ZrMnO₄ (space group I4₁md)
functional: r2SCAN
remark: not an altermagnet
maximum spin polarization of the current over all directions: 0.00 %
largest altermagnetic band splitting: 0.00 eV
mean altermagnetic band splitting: 0.000 eV

Tb3Fe2Si3 (space group Cmcm)
functional: r2SCAN
maximum spin polarization of the current over all directions: 0.00 %
largest altermagnetic band splitting: 0.00 eV
mean altermagnetic band splitting: 0.000 eV
altermagnetic (AM) stabilisation energy ΔE = min(E_non-AM) − min(EAM): -60.1 meV per magnetic atom

SrMnVO5 (space group C2/c)
functional: r2SCAN+U
remark: not an altermagnet
maximum spin polarization of the current over all directions: 0.00 %
largest altermagnetic band splitting: 0.00 eV
mean altermagnetic band splitting: 0.000 eV

V₃O₅ (space group Cc)
functional: r2SCAN+U
maximum spin polarization of the current over all directions: 0.00 %
largest altermagnetic band splitting: 0.00 eV
mean altermagnetic band splitting: 0.000 eV

Fe2O2(TeO3) (space group P21/c)
functional: r2SCAN+U
maximum spin polarization of the current over all directions: 0.00 %
largest altermagnetic band splitting: 0.00 eV
mean altermagnetic band splitting: 0.000 eV
altermagnetic (AM) stabilisation energy ΔE = min(E_non-AM) − min(EAM): -30.6 meV per magnetic atom

MnTmB₄ (space group Pbam)
functional: r2SCAN
maximum spin polarization of the current over all directions: 24 %
largest altermagnetic band splitting: 0.32 eV
mean altermagnetic band splitting: 0.048 eV
altermagnetic (AM) stabilisation energy ΔE = min(E_non-AM) − min(EAM): 3.1 meV per magnetic atom

Sc3MoN4 (space group C2)
functional: r2SCAN
remark: not an altermagnet
maximum spin polarization of the current over all directions: 0.00 %
largest altermagnetic band splitting: 0.00 eV
mean altermagnetic band splitting: 0.000 eV

CoVNb (space group Imma)
functional: r2SCAN
maximum spin polarization of the current over all directions: 7 %
largest altermagnetic band splitting: 0.45 eV
mean altermagnetic band splitting: 0.062 eV
altermagnetic (AM) stabilisation energy ΔE = min(E_non-AM) − min(EAM): 2.8 meV per magnetic atom

NiMn₂Ge₂ (space group P6̄m2)
functional: r2SCAN
remark: not an altermagnet
maximum spin polarization of the current over all directions: 0.00 %
largest altermagnetic band splitting: 0.00 eV
mean altermagnetic band splitting: 0.000 eV

MoCeO₃ (space group Pnma)
functional: r2SCAN+U
remark: not an altermagnet, but too close in energy to one to be ranked
maximum spin polarization of the current over all directions: 0.00 %
largest altermagnetic band splitting: 0.00 eV
mean altermagnetic band splitting: 0.000 eV

NiLuO₃ perovskite (space group P2₁/c)
functional: r2SCAN+U
remark: not an altermagnet
maximum spin polarization of the current over all directions: 0.00 %
largest altermagnetic band splitting: 0.00 eV
mean altermagnetic band splitting: 0.000 eV

Cu₂OF₂ (space group Fddd)
functional: r2SCAN+U+rVV10
remark: not an altermagnet
maximum spin polarization of the current over all directions: 0.00 %
largest altermagnetic band splitting: 0.00 eV
mean altermagnetic band splitting: 0.000 eV

V₂KI₆ (space group C2/m)
functional: r2SCAN+U+rVV10
remark: not an altermagnet
maximum spin polarization of the current over all directions: 0.00 %
largest altermagnetic band splitting: 0.00 eV
mean altermagnetic band splitting: 0.000 eV

cryolite-type NiNa₃F₆
functional: r2SCAN
maximum spin polarization of the current over all directions: 0.00 %
largest altermagnetic band splitting: 0.00 eV
mean altermagnetic band splitting: 0.000 eV
altermagnetic (AM) stabilisation energy ΔE = min(E_non-AM) − min(EAM): -0.1 meV per magnetic atom

FeScSi (space group Pnma)
functional: r2SCAN
remark: not an altermagnet, but too close in energy to one to be ranked
maximum spin polarization of the current over all directions: 0.00 %
largest altermagnetic band splitting: 0.00 eV
mean altermagnetic band splitting: 0.000 eV

Mn2TiO6 (space group P42/mnm)
functional: r2SCAN+U
remark: not an altermagnet
maximum spin polarization of the current over all directions: 0.00 %
largest altermagnetic band splitting: 0.00 eV
mean altermagnetic band splitting: 0.000 eV